First-principles data

Q: What does DFT-PBE give for Cu3Zn3P4 (space group P-43m, #215)?
A: The formation enthalpy is 0.03 eV/atom.

Q: What does PET-OMat-S (machine-learned potential) give for MnFeCo3Pt3 (space group R-3m, #166)?
A: The V/N is 13.3 Å³ per atom.

Task: estimate the PBE+D3 result for zinc tin nitride (space group R3m, #160).
Answer: V/N 13.8 Å³ per atom

Task: estimate the DFT-PBE result for Sc2GaN3 (space group P-3m1, #164) (remark: without LO-TO splitting).
Answer: highest Γ-point phonon frequency 632 1/cm

Task: estimate the PET-OMat-S (machine-learned potential) result for K2TaNbO6 (space group P4/mmm, #123).
Answer: V/N 13.2 Å³ per atom

Task: estimate the DFT-PBEsol result for W3MoGeSi7 (space group Cm).
Answer: theoretical band gap 0.00 eV

Q: What does GW (G0W0@PBE) give for silver monoiodide (space group F-43m, #216) (-1.5% isotropic strain within the (001) plane)?
A: The theoretical band gap is 2.30 eV.
Measurements on unstrained AgI (γ, F-43m) find a band gap of 2.85 eV.

Q: What does DFT (LDA) give for In2GaN3 (space group P3m1, #156) (sheared by +4.5% between the [1-100] and [0001] axes)?
A: The ΔE vs. the undeformed cell is 4.864 meV per atom and the tangential stress is 2.506 GPa.

Q: What does DFT-r2SCAN give for ordered Sn0.25Si0.75 (space group P-4m2, #115)?
A: The arithmetic mean of the Voigt and Reuss shear moduli is 52.74 GPa, the Young's modulus (Voigt–Reuss–Hill average) is 129.2 GPa, the C11 is 156.6 GPa, the C12 is 26.31 GPa and the C13 is 51.31 GPa.

Task: estimate the DFT-r2SCAN result for Ba3BPO3 (space group P63/mmc, #194) (+2% isotropic strain within the (0001) plane).
Answer: ΔE vs. the undeformed cell 6.999 meV per atom and average in-plane normal stress (+ tensile, − compressive) 2.437 GPa

Q: What does DFT-r2SCAN give for MnNbGa2 (space group Pmn21, #31) (remark: not the ground state)?
A: The theoretical band gap is 0.00 eV.

Task: estimate the DFT (LDA) result for a sheet of LiSbSe2 (+2% biaxial strain in its plane).
Answer: ΔE vs. the undeformed cell 7.614 meV per atom and avg. in-plane σ_2D (tension > 0) 2.881 N/m